First-principles data

Formula, Space group, Theory, Remark, ΔH_f [eV per atom]
Hf2ZrV2O10, R3m, DFT-PBEsol, -, -2.99
CuAu-type In0.5Ga0.5As, -, PBE+rVV10L, doubtful: it includes the strain energy of another functional's geometry, -0.23
monoclinic ordered Mg0.5Zn0.5S, Cm, DFT-r2SCAN, -, -1.31
tetragonal Zn4GeSi3Sb8, P-4, DFT-r2SCAN, doubtful: it includes the strain energy of another functional's geometry, -0.02
rhombohedral ruthenium cobalt nickel silicide RuCo2Ni2Si10, R-3m, DFT-PBE, -, -0.40
monoclinic Sn3Ge4Te7, C2/m, DFT-r2SCAN, -, -0.10
trigonal ZnAl2SiO6, P-3m1, PBE+D3(BJ), -, -2.38
cubic strontium barium hafnium oxide SrBaHf2O6, Fm-3m, MACE-MPA-0 (machine-learned potential), -, -3.52